wurtzite ZnO [P63mc], Mg on Zn's site next to a vacancy of Zn, charge 0, spin 1, about C1 symmetry, nucleus: Zn with 4 O at 1.93 to 2.01 Å, 2.01 Å from the atom with the most spin by HSE06 → ⁶⁷Zn electric quadrupole coupling e²qQ/h 16.6 MHz, ηQ 0.08, atomic spin population (Voronoi partitioning) 0.008 electrons, s contribution to the site's PAW-sphere spin magnetisation -0.005 electrons, integrated p spin density inside the atomic PAW sphere -0.006 electrons, atomic d spin population ρd (PAW sphere) 0.019 electrons
wurtzite GaN [P63mc], Sr on Ga's site, net spin 2 μB at charge +1 and 1 μB at charge 0 by r2SCAN (remark: one charge would lose its carrier to a band; this method missed its lab check) → (+1/0) CTL above the VBM -0.09 eV, (+1/0) CTL below the CBM 2.46 eV